Computed values

Crystal & Symmetry & System & Method & Remark & Result \\
\hline
Si3C2Ge & P-4m2, No. 115 & neutral C self-interstitial (C_i), 48-atom cell & DFT (LDA) & - & near-Fermi-level density of states (DOS, window half-width ≈ 0.4 eV) 0.169 states/eV per atom \\
FeCo4Ga3 & R-3m & Ni substituting for Co (8-fold site), 1 in 16 & DFT-PBEsol & - & energy of substitution -0.05 eV \\
SnPt3S3Se5 & Pm & - & GW (G₀W₀@r2SCAN) & - & computed maximum bandgap in the neighbourhood of the Fermi energy 0.981 eV; computed energy of the lowest unoccupied state relative to the highest occupied state 0.981 eV \\
D03 GaFe3 & - & Co dopant on a Fe site (Co_Fe) (next to 8 Fe), 1 in 24 & PET-OMat-S (machine-learned potential) & - & energy of substitution 0.17 eV \\
AlAuTi & I4mm, No. 107 & - & DFT (r2SCAN) & - & V/N 16.2 Å^3/atom \\
YNi2GeP & I4mm & - & DFT (r2SCAN) & - & near-Fermi-level density of states (DOS, window half-width ≈ 0.4 eV) 0.493 states/eV per atom \\
AlGaIn3Sb5 & Imm2, No. 44 & (100) slab, 9.0 Å film & DFT-PBEsol & - & surface energy 0.48 J m⁻² \\
RuZr6Si2 & P-62m, No. 189 & - & hybrid DFT (HSE06) & - & bulk modulus B 131 GPa \\
potassium metaborate & R-3c, No. 167 & neutral vacant B site (Va_B), 48-atom cell & r2SCAN+D4 & doubtful & computed maximum bandgap in the neighbourhood of the Fermi energy 2.632 eV \\
Ga4In4Se7Te & Pm, No. 6 & - & SevenNet-0+D3(BJ) (machine-learned potential) & - & isotropic shear modulus μ (Hill approximation) 13.02 GPa; Young's modulus (Voigt–Reuss–Hill average) 34.26 GPa; Poisson's ratio (Voigt–Reuss–Hill average) 0.316 \\
cadmium silicon arsenide & P-4m2, No. 115 & neutral vacant Cd site (Va_Cd), 32-atom cell & vdW-DF3-opt1 & - & near-Fermi-level density of states (DOS, window half-width ≈ 0.4 eV) 0.271 states/eV per atom \\
SnAg3 & P63/mmc, No. 194 & - & PBEsol+D3 & - & near-Fermi-level density of states (DOS, window half-width ≈ 0.4 eV) 0.271 states/eV per atom \\